Calculated properties

When MnFeGe2 (space group P21) is calculated with GGA-PBEsol, the density of states within about 0.2 eV of the Fermi level is 0.729 states/eV per atom, the spin polarisation near the Fermi level is -59.69 % and the largest spin moment on one atom is 1.845 μB.